Calculated properties

- TiW2TaSi4 in Pmm2: PET-OMAD-S (machine-learned potential) arithmetic mean of the Voigt and Reuss shear moduli 57.11 GPa, VRH Young's modulus 156.0 GPa, Poisson's ratio (Voigt–Reuss–Hill average) 0.365, polycrystalline longitudinal sound velocity 5.192 km/s, transverse acoustic velocity v_T in polycrystalline form 2.390 km/s, Debye temperature from elastic wave velocities 327.2 K
- Pb₃Zn₂STe₄ in No. 160, pressure: 1.5 GPa: PET-MAD-S 1.6 (machine-learned potential) volume 28.3 Å³ per atom